Simulation summary

1. NbGe2 (P6_222, hexagonal): r2SCAN highest phonon energy 34 meV
2. YbAg2Si2 (I4/mmm, tetragonal): r2SCAN highest phonon energy 60 meV
3. Cu3Sn (P6_3/mmc, hexagonal): r2SCAN highest phonon energy 28 meV
4. half-Heusler MgCuBi (F-43m): r2SCAN highest phonon energy 30 meV
5. La4SiSe2S (P2/m): r2SCAN highest phonon energy 34 meV
6. Y3Pd20P6 (Fm-3m, cubic): r2SCAN highest phonon energy 45 meV
7. AlB2-type ZrB2: r2SCAN highest phonon energy 98 meV
8. ZrPtAl (P-62m, hexagonal): r2SCAN highest phonon energy 43 meV